the reaction Al(CH3)ClI* → Al(CH3)I* + Cl* on Al/Cu-terminated η2-CuAl(001) (axes b < c < a) by harmonic transition-state theory on RPBE//rev-vdW-DF2 -> log10(k1/s⁻¹), forward step, T = 200 °C 8.7, log10(k1/s⁻¹), forward step, T = 300 °C 9.5, log10(k1/s⁻¹), forward step, T = 400 °C 10.0, lg(k_rev/s⁻¹) at 300 °C, site-normalised, unit coverages 10.1, log10 of the probability of reaction per surface impingement from the gas at 300 °C 0.0
reaction MoOCl4* + Al* → MoOCl3* + AlCl* on Mo(321) precovered with 5.4 Al per nm², surface cell area 1.11 nm² by harmonic transition-state theory on r²SCAN+rVV10//rev-vdW-DF2 (remark: the same calculation in rev-vdW-DF2 missed its lab check on clean surfaces' barriers; an adsorbed state may be short-lived; it may split as it lands; only an estimate, as no saddle converged; may be too fast, as any rise to the separated fragments isn't counted) -> log10 of the forward rate constant in site⁻¹ s⁻¹ at 200 °C and unit coverages 8.3, log10 of the forward rate constant in site⁻¹ s⁻¹ at 300 °C and unit coverages 9.1, log10 of the forward rate constant in site⁻¹ s⁻¹ at 400 °C and unit coverages 9.6
CH3CH2CH3_ads → CH3CH2CH2_ads + H_ads on aluminum-terminated Ni2Al3(10-11) by harmonic transition-state theory on optB88-vdW//rev-vdW-DF2 (remark: the same calculation in rev-vdW-DF2 missed its lab check on barriers) -> log10(k1/s⁻¹), forward step, T = 200 °C 1.1, log10(k1/s⁻¹), forward step, T = 300 °C 2.9, log10(k1/s⁻¹), forward step, T = 400 °C 4.2, lg(k_rev/s⁻¹) at 300 °C, site-normalised, unit coverages -1.2, log10 of the probability of reaction per surface impingement from the gas at 300 °C -8.8
Langmuir–Hinshelwood step Me-amd* + O* → CH3NC(CH3)NCH2* + OH* on Cu(111), Me-amd: N,N'-dimethylacetamidinate by harmonic transition-state theory on rev-vdW-DF2 (remark: this method missed its lab check on barriers) -> log10 of the forward rate constant in site⁻¹ s⁻¹ at 200 °C and unit coverages 4.6, log10 of the forward rate constant in site⁻¹ s⁻¹ at 300 °C and unit coverages 5.9, log10 of the forward rate constant in site⁻¹ s⁻¹ at 400 °C and unit coverages 6.9, lg(k_rev/s⁻¹) at 300 °C, site-normalised, unit coverages 6.0
reaction SiH2I2* → SiHI2* + H* on Si-terminated TaSi2(10-12) precovered with 7.9 CH3O per nm², surface cell area 1.53 nm² by harmonic transition-state theory on rev-vdW-DF2 (remark: this method missed its lab check on clean surfaces' barriers; the surface itself rearranges; the layer rearranges into a lower form than its reference; an adsorbed state may be short-lived; it may split as it lands; the layer has a lower arrangement that the search missed; counts from the reactant's rearranged layer; the top may be too high, as its layer is in a higher form than the reactant's; the search may have missed a lower arrangement of the layer; may include a further rebuilding of the surface) -> log10(k1/s⁻¹), forward step, T = 200 °C -2.4, log10(k1/s⁻¹), forward step, T = 300 °C 0.2, log10(k1/s⁻¹), forward step, T = 400 °C 2.0
reaction Ni(acac)* → Ni(CH3C(O)CHC(CH2)O)* + H* on Si-terminated NiSi2(111), acac: acetylacetonate by harmonic transition-state theory on optB88-vdW//rev-vdW-DF2 (remark: the same calculation in rev-vdW-DF2 missed its lab check on barriers; the barrier may be too low, as DFT didn't follow the whole path) -> log10(k1/s⁻¹), forward step, T = 200 °C 5.4, log10(k1/s⁻¹), forward step, T = 300 °C 6.8, log10(k1/s⁻¹), forward step, T = 400 °C 7.7, lg(k_rev/s⁻¹) at 300 °C, site-normalised, unit coverages 5.6
reaction SiH3N(CH3)2* → N(CH3)2* + SiH3* on Si-terminated NbSi2(10-12) precovered with 3.9 N(CH3)2 per nm², surface cell area 1.53 nm² by harmonic transition-state theory on rev-vdW-DF2 (remark: this method missed its lab check on clean surfaces' barriers; an adsorbed state may be short-lived; the layer rearranges into a higher form than its reference, and a lower one may exist; the barrier may be far too high, as the top wasn't joined to the reactant; a lower path, on which other bonds change too, may exist; no saddle, as the path falls straight to the products; may be too fast, as any rise to the separated fragments isn't counted) -> log10(k1/s⁻¹), forward step, T = 200 °C -2.3, log10(k1/s⁻¹), forward step, T = 300 °C -0.3, log10(k1/s⁻¹), forward step, T = 400 °C 1.1
the reaction HfH(NH2)(Cp)* → HfH(Cp)* + NH2* on Hf/N-terminated HfN(100) by harmonic transition-state theory on optB88-vdW//rev-vdW-DF2 (remark: the same calculation in rev-vdW-DF2 missed its lab check on barriers) -> log10(k1/s⁻¹), forward step, T = 200 °C -0.3, log10(k1/s⁻¹), forward step, T = 300 °C 2.0, log10(k1/s⁻¹), forward step, T = 400 °C 3.6, lg(k_rev/s⁻¹) at 300 °C, site-normalised, unit coverages 10.2
reaction Mo((CH3)3CN)2(HN(CH3)2)(NH)* → Mo((CH3)3CN)2(NH)* + HN(CH3)2* on Mo/N-terminated β-Mo2N(001) by harmonic transition-state theory on r²SCAN+rVV10//rev-vdW-DF2 (remark: the same calculation in rev-vdW-DF2 missed its lab check on barriers) -> log10(k1/s⁻¹), forward step, T = 200 °C 9.3, log10(k1/s⁻¹), forward step, T = 300 °C 10.0, log10(k1/s⁻¹), forward step, T = 400 °C 10.4
the reaction IrF* → Ir* + F* on Ir(111) precovered with 16.5 Si per nm², 1.03 nm² cell by harmonic transition-state theory on r²SCAN+rVV10//rev-vdW-DF2 (remark: the same calculation in rev-vdW-DF2 missed its lab check on clean surfaces' barriers; the surface itself rearranges; the layer rearranges into a lower form than its reference; the layer has a lower arrangement that the search missed; counts from the reactant's rearranged layer; the top may be too high, as its layer is in a higher form than the reactant's; the layer is metastable) -> log10(k1/s⁻¹), forward step, T = 200 °C 7.3, log10(k1/s⁻¹), forward step, T = 300 °C 8.2, log10(k1/s⁻¹), forward step, T = 400 °C 8.9
the reaction Si3H8* → SiH3SiHSiH3* + H* on Co/Si-terminated CoSi(100) precovered with 3.4 CH2CHCH2 per nm², 1.17 nm² cell by harmonic transition-state theory on RPBE//rev-vdW-DF2 (remark: the layer rearranges into a higher form than its reference, and a lower one may exist; it may split as it lands; the reactant is unbound in this method, so this means little) -> log10(k1/s⁻¹), forward step, T = 200 °C 7.8, log10(k1/s⁻¹), forward step, T = 300 °C 8.5, log10(k1/s⁻¹), forward step, T = 400 °C 9.0
the reaction CH3CH2OH* → CH2CH2OH* + H* on Ru(0001) precovered with 3.1 Me-amd per nm², 1.59 nm² cell, Me-amd: N,N'-dimethylacetamidinate by harmonic transition-state theory on rev-vdW-DF2 (remark: this method missed its lab check on clean surfaces' barriers) -> log10(k1/s⁻¹), forward step, T = 200 °C 1.6, log10(k1/s⁻¹), forward step, T = 300 °C 3.3, log10(k1/s⁻¹), forward step, T = 400 °C 4.6, lg(k_rev/s⁻¹) at 300 °C, site-normalised, unit coverages 7.8, log10(sr) at 300 °C, with sr the reactive sticking coefficient without blocking by the layer -9.3